First-principles data

At the r²SCAN+rVV10 level, orthorhombic SbSF in Pnma, #62 shows a number of electrons in occupied 5s states per Sb atom of 1.8, a VBM-referenced center of mass of the occupied Sb 5s partial DOS of -7.32 eV, a number of electrons in occupied 5p states per Sb atom of 1.7, a VBM-referenced center of mass of the occupied Sb 5p partial DOS of -3.53 eV, a number of electrons in occupied 3p states per S atom of 4.5 and a VBM-referenced center of mass of the occupied S 3p partial DOS of -2.45 eV.
According to r2SCAN meta-GGA, La3Au4Al4 in Immm has a number of electrons in occupied 5d states per La atom of 2.1, a centroid of the occupied La 5d PDOS (EF = 0) of -2.26 eV, a number of electrons in occupied 4f states per La atom of 0.2, a centroid of the occupied La 4f PDOS (EF = 0) of -1.80 eV, a number of electrons in occupied 5d states per Au atom of 9.5 and a centroid of the occupied Au 5d PDOS (EF = 0) of -5.30 eV.
According to r²SCAN+rVV10, NH4Sc(NH3)F4 in C2 has a number of electrons in occupied 3d states per Sc atom of 1.0, a VBM-referenced center of mass of the occupied Sc 3d partial DOS of -2.56 eV, a number of electrons in occupied 2p states per N atom of 4.3, a VBM-referenced center of mass of the occupied N 2p partial DOS of -4.82 eV, a number of electrons in occupied 1s states per H atom of 0.4 and a VBM-referenced center of mass of the occupied H 1s partial DOS of -5.75 eV.
At the r²SCAN+U level, monoclinic Cs2Ba2NpO6 in C2/m, #12 shows a number of electrons in occupied 5p states per Cs atom of 5.9, a VBM-referenced center of mass of the occupied Cs 5p partial DOS of -7.89 eV, a number of electrons in occupied 5p states per Ba atom of 5.9, a VBM-referenced center of mass of the occupied Ba 5p partial DOS of -10.89 eV, a number of electrons in occupied 6d states per Np atom of 1.7 and a VBM-referenced center of mass of the occupied Np 6d partial DOS of -2.49 eV.